{"compound": "diffusion of the pair of substitutional Ag and a vacancy on Al sites along the Σ5 (310)[001] symmetric tilt grain boundary in CsCl-type IrAl", "method": "DFT-PBEsol", "remark": "not checked against measurements", "segregation energy referenced to the identical defect in bulk IrAl (negative values favor segregation) [eV]": -0.52}